First-principles data

With r²SCAN, we obtain for Zr2RuSi3 (space group P6_3/mmc) an atomic volume of 15 Å³/atom.

With MACE-MPA-0 (machine-learned potential), we obtain for Pt2SnGeSe2 (space group P2_1) (ε_biax = -1.5% in the (001) plane) an atomic volume of 20 Å³/atom.

Calculations on CaNi2Sb2 (space group P4/nmm) with PET-OMat-S (machine-learned potential) yield an E_form of -0.5 eV/atom.

With r²SCAN, we obtain for Hg2MgSeTe2 (space group P3m1) an atomic volume of 32 Å³/atom.

Calculations on NaCl-type UAs with DFT-LDA yield a net spin moment of 0.9 Bohr magnetons per atom.

Calculations on Al3GaS4Te2 (space group Cm) with PET-OMAD-S (machine-learned potential) yield a G_H of 18.00 GPa, an E_Hill of 43.32 GPa, a Poisson's ratio (Voigt–Reuss–Hill average) of 0.203, a longitudinal wave velocity of the polycrystalline aggregate of 3.695 km s⁻¹, a transverse wave speed c_T in a polycrystalline solid of 2.255 km s⁻¹ and an elastic-constant Debye temperature T_D of 253.4 K.

With GFN1-xTB (tight binding), we obtain for Ag8Ga (space group I4/mmm) a G_H of 16.85 GPa, an E_Hill of 47.81 GPa, an elastic constant C11 of 118.0 GPa, an elastic constant C12 of 80.48 GPa, an elastic constant C13 of 92.84 GPa and an elastic constant C33 of 112.9 GPa.

Calculations on Ag2Sn3 (space group P6_3/mmc) with GGA-PBEsol yield a lowest Γ-point phonon frequency excluding acoustic modes (imaginary reported as negative) of 32.29 1/cm.

With r²SCAN, we obtain for Ca2Hf2ZrO8 (space group C2/m) an E_form of -3.7 eV/atom.

Calculations on FePd4Ni4 (space group C2/m) (-1% biaxial strain in the (100) plane) with PBEsol+DMFT yield a largest persistent d-electron local moment in the paramagnet of 2.870 μB and a max. instantaneous d moment of 3.002 μB.

Calculations on Li2BeSn (space group F-43m) with MS0 yield an atomic volume of 14 Å³/atom.

With GGA-PBEsol, we obtain for MgTiTe2 (space group P6_3/mmc) (same cell size and shape as MgZrTe2) a G_H of 30.29 GPa, an E_Hill of 75.84 GPa, an elastic constant C11 of 82.70 GPa, an elastic constant C12 of 28.23 GPa, an elastic constant C13 of 34.91 GPa and an elastic constant C33 of 100.5 GPa.

With HSE, we obtain for Sc4LiAg3 (space group P4/mmm) (remark: without LO-TO splitting) a highest Γ-point phonon frequency of 373 1/cm.

With r²SCAN, we obtain for Sc3IrO6 (space group R-3) an a-axis lattice constant of 8.880 Å, a lattice parameter c of 10.40 Å, a crystal density of 5.934 g/cm3 and a mean nearest-neighbour (NN) spacing of 2.068 Å.

With HSE, we obtain for TaWSi2C4 (space group P3m1) a N(E) within ~0.2 eV of E_F of 0.220 states/eV per atom.

With mBEEF, we obtain for CoAsO4 (space group P2/m) (remark: doubtful) a harmonic average of the effective mass of holes over crystal directions of 3.751 m_0.

Calculations on Cu2MgGeS2Te2 (space group C2) with r²SCAN yield an E_form of -0.5 eV/atom.

With GGA-PBEsol, we obtain for PtCo8 (space group I4/mmm) a N(E) within ~0.2 eV of E_F of 1.080 states/eV per atom, a degree of spin polarisation around E_F of -66.22 % and a largest atomic spin magnetic moment of 1.660 μB.

Calculations on Hf5MoNi4 (space group P4/mmm) with SevenNet-l3i5 (machine-learned potential) yield a lowest Γ-point phonon frequency excluding acoustic modes (imaginary reported as negative) of 32.21 1/cm.

Calculations on Eu2CN2Cl2 (space group C2/m) with r²SCAN (remark: doubtful) yield a m_e* of 1.18 m_0.

Calculations on Sn3P4 (space group P-43m) with DD-RSH-CAM yield a calculated E_gap of 1.4 eV.

With GGA-PBEsol, we obtain for CrTi3P4 (space group P2/m) (remark: not the ground state) a mean Ti-site bond distance (CN = 6) of 2.469 Å.

With HSE, we obtain for Lu3MnFeSb3O14 (space group R-3m) (same cell size and shape as La3MnFeSb3O14) a net spin moment of 0.4 Bohr magnetons per atom.

With MACE-MPA-0 (machine-learned potential), we obtain for Li2MnBr5 (space group Cm) an E_form of -1.3 eV/atom.

With rVV10, we obtain for C6Cl4S6Os2 (space group C2/m) (pressure: 2 GPa) an atomic volume of 23 Å³/atom.

Calculations on BaSrPBr (space group R3m) with r²SCAN yield an atomic volume of 35 Å³/atom.

Calculations on NbCo3Si2 (space group P4/mmm) with MACE-MPA-0 (machine-learned potential) yield an E_form of -0.5 eV/atom.

Calculations on Ta3TiC2Ge2 (space group P3m1) with r²SCAN yield an atomic volume of 14 Å³/atom.

With DFT-LDA, we obtain for C4F6 (space group R-3m) (pressure: 1.5 GPa) (remark: doubtful) a m_e* of 5.22 m_0.

Calculations on Ba2Rh2Zn (space group C2/c) with mBEEF (remark: doubtful: it includes the strain energy of another functional's geometry) yield an E_form of -0.3 eV/atom.

Calculations on Fe2Au5Si (space group Pbam) with BEEF-vdW (remark: not the ground state) yield a N(E) within ~0.4 eV of E_F of 0.773 states/eV per atom, a degree of spin polarisation around E_F of -59.72 % and a largest atomic spin magnetic moment of 2.998 μB.

With GGA-PBEsol, we obtain for Pd9Ni2Au (space group P4/mmm) (pressure: 9 GPa) a net spin moment of 0.3 Bohr magnetons per atom.